Q: What does r2SCAN molecular dynamics give for one impact of a neutral 50 eV Ar atom on hydroxylated monoclinic HfO2(-111), with 2.3 terminal OH, 2.3 bridging OH and 2.3 H2O per nm² (impinging normally, impact parameters 1.16 Å (H, 0.2 Å above the top) and 1.18 Å (O, 0.3 Å below the top), slab 0 K, at the peak-force instant for the projectile) (remark: one trajectory, not a mean)?
A: The force on the bombarding species is 47.3 eV/Å, the nearest-neighbour projectile–Hf separation dNN is 1.69 Å and the instantaneous penetration depth of the projectile from the topmost host atom (negative above it) is 1.94 Å.